Simulation summary

At the r2SCAN level, the recoil ejection of Cl from the surface of Si(111) with an on-top H monolayer (one per top Si) in which Cl replaces H at an areal density of 7.8 nm⁻² (kick along the outward normal to the Cl atom, which has 1 Cl-Si bond to the surface and is outermost, 1.15 nm² cell at 0 K) shows a length of its Cl-Si bond to the surface (before the kick) of 2.06 Å and a Bader charge of the kicked Cl (before the kick) of -0.73 e.